Computed values

Task: estimate the r2SCAN+D3(BJ) result for CaRbSbI₆ (P312, #149).
Answer: theoretical min. direct gap 2.878 eV

Q: What does HISS+SOC give for Ba2ReH7 (Cm) (+1.6% biaxial strain in the (001) plane, other dimensions held)?
A: The theoretical min. direct gap is 2.897 eV.